First-principles data

Compound	Space group	Theory	Largest long-lived d-shell local moment in the paramagnetic state [Bohr magnetons]	Maximum equal-time d-shell moment [Bohr magnetons]
CoFe₇	P4/mmm	PBEsol+DMFT	1.835	2.364